Calculated properties

| compound | space group | system | functional | remark | result |
|---|---|---|---|---|---|
| Mn6InGaC2 | Fm-3m, No. 225 | uniaxially strained by +2% along [001], zero transverse strain | DFT-PBEsol | - | net magnetic moment 0.83 μB/atom |
| CuMg2AlS4 | I-4, No. 82 | - | DFT-PBEsol | - | shear modulus (Hill average) 24.44 GPa; Young's modulus (Hill average) 65.83 GPa; elastic constant C11 92.50 GPa; elastic constant C12 61.64 GPa; elastic constant C13 62.03 GPa |
| ordered In0.5Ga0.5Se | Cc, No. 9 | - | r2SCAN+D4 | doubtful | mean electron effective mass 0.26 m_e |
| HfTaAsP | P63mc, No. 186 | - | vdW-DF3-opt1 | - | density of states within about 0.2 eV of the Fermi level 0.402 states/eV per atom |
| YCo2BSi | I4mm, No. 107 | - | SevenNet-l3i5 (machine-learned potential) | - | bulk modulus 133 GPa |
| MgHfSe3 | R-3, No. 148 | - | PBEsol+SOC | - | formation energy -1.23 eV/atom |
| BaSrPBr | R3m | - | DFT-PBEsol | - | formation energy -1.62 eV/atom |
| HfTaNbCu | F-43m, No. 216 | - | DFT (LDA) | - | density of states within about 0.2 eV of the Fermi level 0.783 states/eV per atom; mean Fermi velocity 3.909 10⁵ m/s |